Computed values

Calculations on HgCd5Te6 (space group P31m) with r2SCAN+rVV10 yield a hydrogenic donor binding energy of 8.3 meV, an a_B* of a hydrogen-like donor of 75.9 angstrom and a total (electronic + ionic) dielectric constant ε_0 for screening of a point charge of 11.4.
With r2SCAN+rVV10, we obtain for ZnInAsTe (space group Cc) a hydrogenic donor binding energy of 5.0 meV, an a_B* of a hydrogen-like donor of 109.9 angstrom and a total (electronic + ionic) dielectric constant ε_0 for screening of a point charge of 13.1.
With DFT (r2SCAN), we obtain for Zn4In8Se15S (space group P1) a hydrogenic donor binding energy of 22.1 meV, an a_B* of a hydrogen-like donor of 32.3 angstrom and a total (electronic + ionic) dielectric constant ε_0 for screening of a point charge of 10.1.
Calculations on chalcopyrite CdSiSb2 with DFT (r2SCAN) yield a hydrogenic donor binding energy of 2.4 meV, an a_B* of a hydrogen-like donor of 186.8 angstrom and a total (electronic + ionic) dielectric constant ε_0 for screening of a point charge of 16.3.
With r2SCAN+rVV10, we obtain for ScIn3P4 (space group P63mc) a hydrogenic donor binding energy of 137.4 meV, an a_B* of a hydrogen-like donor of 4.3 angstrom and a total (electronic + ionic) dielectric constant ε_0 for screening of a point charge of 12.1.
Calculations on HgIn2GaSnP5 (space group P21) with r2SCAN+rVV10 yield a hydrogenic donor binding energy of 5.5 meV, an a_B* of a hydrogen-like donor of 96.5 angstrom and a total (electronic + ionic) dielectric constant ε_0 for screening of a point charge of 13.5.
Calculations on Pb2YSbO6 (space group P21/c) with DFT (r2SCAN) yield a hydrogenic donor binding energy of 2.2 meV, an a_B* of a hydrogen-like donor of 53.5 angstrom and a total (electronic + ionic) dielectric constant ε_0 for screening of a point charge of 61.8.
Calculations on Ac4O5S (space group P-3m1) with r2SCAN+rVV10 yield a hydrogenic donor binding energy of 27.73 meV, an a_B* of a hydrogen-like donor of 14.2 angstrom and a total (electronic + ionic) dielectric constant ε_0 for screening of a point charge of 18.1.
With DFT (r2SCAN), we obtain for Pb3GeO5 (space group Pmc21) a hydrogenic donor binding energy of 13.4 meV, an a_B* of a hydrogen-like donor of 24.5 angstrom and a total (electronic + ionic) dielectric constant ε_0 for screening of a point charge of 22.0.
With DFT (r2SCAN), we obtain for LiCa3YMg3S8 (space group R-3m) a hydrogenic donor binding energy of 49.5 meV, an a_B* of a hydrogen-like donor of 10.3 angstrom and a total (electronic + ionic) dielectric constant ε_0 for screening of a point charge of 14.0.
With DFT (r2SCAN), we obtain for lead(II) oxide (space group P213) a hydrogenic donor binding energy of 71.2 meV, an a_B* of a hydrogen-like donor of 7.6 angstrom and a total (electronic + ionic) dielectric constant ε_0 for screening of a point charge of 13.3.
Calculations on Li2SrCdAs2 (space group P-3m1) with r2SCAN+rVV10 yield a hydrogenic donor binding energy of 10.8 meV, an a_B* of a hydrogen-like donor of 23.3 angstrom and a total (electronic + ionic) dielectric constant ε_0 for screening of a point charge of 27.7.